r²SCAN predicts that Pb substituting for Cu at an intrinsic stacking fault (ISF) on (111) in Cu (space group No. 225) (remark: this method missed its lab check) has a Δγ per 1% of sites (dilute random solution estimate) of -6.7 mJ/m².